crystal & system & functional & remark & core-level Al 2p binding-energy shift (relative to the same atom without the defect) [eV] \\
\hline
amorphous Al$_2$O$_3$ on an amorphous InGa$_3$Zn$_2$O$_8$ substrate & Al atom (bonded to 4 O at 1.71 to 1.86 Å; 1.9 Å from the defect's centre; 0.4 Å into the amorphous InGa3Zn2O8 from the interface) at N on O's site with added H (charge +6; 1.6 Å into the amorphous InGa3Zn2O8 from the interface) in a stack & r²SCAN ΔSCF on HSE06 geometries & atoms' shifts narrowly missed their lab check; one small model of the interface; includes a wider rearrangement of the stack; an unsure alignment; a final state kept from drawing electrons into an empty level; the frozen core made Al's shifts 12% off in test molecules & 1.34 \\